Simulation summary

Calculations on a shorted metal-ferroelectric-metal structure of Pca2_1 ZrO2(111) with Ru(0001) as top and bottom electrodes (6 cation planes thick, hcp Ru strained to fit the film, abrupt single-domain model, polarization counted from cubic fluorite, with 1 O added for each outermost cation at its top interface, polarized toward the top interface) with LDA on r2SCAN+rVV10 geometries (remark: not checked against measurements; includes any change in the interface's reconstruction) yield an energy relative to the stoichiometric interface (O2 reference at 0 K, uncorrected) of -2.93 eV per O added.
Calculations on an MFM capacitor at 0 V (ferroelectric: Pca21 Hf0.5Zr0.5O2 (111), both electrodes: Ir (111)) (6 cation planes thick, ordered alloy, fcc Ir strained to fit the film, abrupt single-domain model, polarization counted from cubic fluorite, with 1 O added for each outermost cation at its top interface, polarized toward the top interface) with RPBE on r2SCAN+rVV10 geometries (remark: not checked against measurements; includes any change in the interface's reconstruction) yield an energy relative to the stoichiometric interface (O2 reference at 0 K, uncorrected) of -1.25 eV per O added.